With B2GP-PLYP-D3(BJ)//ωB97X-D3(BJ), we obtain for the gas-phase dissociation ZrF(NMe2)2 → ZrF(NMe2) + NMe2 (remark: not checked against measurements; a ground state's spin is unsure) a bond dissociation energy (BDE) at 0 K of 4.17 eV.
With r2SCAN-D4//ωB97X-D3(BJ), we obtain for the gas-phase dissociation RuH2Cl → RuHCl + H (remark: not checked against measurements; a species has a lower, rearranged form; a ground state's spin is unsure) a bond dissociation energy (BDE) at 0 K of 2.58 eV.
Calculations on the reaction COBr₂(g) → CBr₂(g) + O(g) with B2GP-PLYP-D3(BJ)//ωB97X-D3(BJ) (remark: not checked against measurements) yield a bond dissociation energy (BDE) at 0 K of 7.28 eV.
With CCSD(T)//ωB97X-D3(BJ), we obtain for the gas-phase atomization of MoBr to Mo + Br (remark: not checked against measurements; includes a large, rough spin-orbit shift) a bond dissociation energy (BDE) at 0 K of 3.16 eV.